{"compound": "La2PdAgO6", "space_group": "R-3", "system": "on the lattice of La2PdCuO6", "method": "r2SCAN", "average DOS within approximately ±0.2 eV of the Fermi level [states/eV per atom]": 0.406}
{"compound": "La3CP", "space_group": "Cmcm", "method": "optB88-vdW", "average DOS within approximately ±0.2 eV of the Fermi level [states/eV per atom]": 0.923}
{"compound": "LaZnAl2Ga", "space_group": "I4mm", "method": "r²SCAN+D3(BJ)", "average DOS within approximately ±0.2 eV of the Fermi level [states/eV per atom]": 0.276}
{"compound": "hexagonal Co₃CeB₂", "space_group": "P6/mmm, hexagonal", "system": "under biaxial strain of +3% in the (0001) plane", "method": "PBEsol+SOC", "average DOS within approximately ±0.2 eV of the Fermi level [states/eV per atom]": 0.806}
{"compound": "cubic VO₂", "space_group": "Fm3̄m, cubic", "method": "PBEsol+SOC", "average DOS within approximately ±0.2 eV of the Fermi level [states/eV per atom]": 0.674, "maximum spin magnetic moment on a single atom [μ_B]": 1.116, "largest single-atom μ_orb (magnitude) [μ_B]": 0.022}
{"compound": "hexagonal CuCo₃", "space_group": "P6̄m2, hexagonal", "method": "rSCAN", "average DOS within approximately ±0.2 eV of the Fermi level [states/eV per atom]": 0.880, "Fermi-surface average of vF [10⁵ m/s]": 3.046, "degree of spin polarisation around EF [%]": -69.68, "maximum spin magnetic moment on a single atom [μ_B]": 1.794}
{"compound": "trigonal ZnWV", "space_group": "P3m1, trigonal", "method": "PBEsol", "average DOS within approximately ±0.2 eV of the Fermi level [states/eV per atom]": 0.744, "Fermi-surface average of vF [10⁵ m/s]": 3.073}
{"compound": "tetragonal Al₄Pd₅La", "space_group": "P4/mmm, tetragonal", "method": "HSE03", "average DOS within approximately ±0.2 eV of the Fermi level [states/eV per atom]": 0.317}